Simulation summary

formula, case, method, remark, "solute segregation energy, referenced to a substitutional site in bulk Cu (negative values favour segregation) [eV]"
Ta segregated at the Σ5 (210)[001] symmetric tilt grain boundary in fcc Cu, "on a Cu site at a distance of 2.6 Å from the grain boundary plane, 1 solute atom per 0.86 nm² of boundary", DFT (r2SCAN), this method missed its lab check, -0.24